Q: What does ωB97M-V/SMD//B3LYP-D4 with 12 explicit outer waters give for the aqueous equilibrium [Ni(H2O)6]²⁺ + C4H5NO4²⁻ ⇌ [Ni(C4H5NO4)(H2O)3] + 3 H2O (ligand, in any protonation state: L-aspartate) (remark: this method missed its lab check; the method's mean absolute error on like measurements is 1.8 log units)?
A: The common logarithm of the equilibrium binding constant at 25 °C is 13.5 and the ΔG° of reaction at 25 °C is -76.9 kJ mol⁻¹.

Task: estimate the PBE0-D3(BJ)/SMD//B3LYP-D4 with no outer waters result for the aqueous equilibrium [Ga(H2O)6]³⁺ + C3H3N2⁻ ⇌ [Ga(C3H4N2)(OH)(H2O)4]²⁺ + H2O (ligand, in any protonation state: imidazole) (remark: the same calculation in ωB97M-V/SMD missed its lab check; the method's mean absolute error on like measurements is 8.8 log units).
Answer: common logarithm of the equilibrium binding constant at 25 °C 27.7